HSE run on Mg₄O₈SiTi in C2/m, monoclinic, neutral interstitial O (Oᵢ), 28-atom cell, μi = μi(pure element) (remark: doubtful: it includes the strain energy of another functional's geometry) finished: formation enthalpy = 1.38 eV